{"formula": "HfTaSe4", "sg": "P-3m1", "case": "(0001) plane strained biaxially by +1.5%", "xc": "HSE06+D3(BJ)", "calculated E_gap [eV]": 0.0}
{"formula": "RuCo3NiAg3", "sg": "P1", "case": "P1 order with 43% unlike pairs", "xc": "DFT (PBEsol)", "calculated E_gap [eV]": 0.0}
{"formula": "manganese(II) iodide", "sg": "C2/m", "xc": "optB86b-vdW", "net magnetic moment μ [μ_B/atom]": 0.0}
{"formula": "Fe2Pd9Bi", "sg": "P4/mmm", "xc": "PBEsol+DMFT", "largest long-lived d-shell local moment in the paramagnetic state [μ_B]": 3.055, "maximum instantaneous local moment of a d shell [μ_B]": 3.153}
{"formula": "BiSF", "sg": "P3m1", "xc": "PET-MAD-S 1.6+D3(BJ) (machine-learned potential)", "volume per atom [Å³/atom]": 20}
{"formula": "Ni2CuTi5", "sg": "Imm2", "xc": "hybrid DFT (HSE06)", "DOS near E_F (about ±0.2 eV) [states/eV per atom]": 0.773}
{"formula": "CsPbGeO3F", "sg": "P-6m2", "xc": "WC", "volume per atom [Å³/atom]": 21}
{"formula": "Rb3CoH6", "sg": "Fm-3m", "case": "(111) plane strained biaxially by +2.4%", "xc": "TASK", "median ħω of optical transitions [eV]": 9.155}
{"formula": "CdGa4P4S", "sg": "R3m", "xc": "DFT (r2SCAN)", "calculated E_gap [eV]": 1.9}
{"formula": "CdSn5O6", "case": "two-dimensional crystal", "xc": "WC", "calculated minimum direct energy gap [eV]": 1.544}
{"formula": "TaW3S8", "sg": "Imm2", "case": "pressure: 3 GPa", "xc": "rev-vdW-DF2", "volume per atom [Å³/atom]": 17}
{"formula": "Ta2MoWSi2C6", "sg": "Cm", "xc": "r2SCAN+D3(BJ)-ATM", "volume per atom [Å³/atom]": 12}